Calculated properties

Within r²SCAN+rVV10, the etch step *GaCl + Cl2(g) → *GaCl-Cl + Cl (on 1 P), where Cl is shared with Ga (Cl2 splitting its Cl-Cl bond; once the site has reacted with 1 Cl2) on bare GaP(110) (1.25 nm² cell) is found to have a length of the new Ga-Cl bond in the product of 2.34 Å.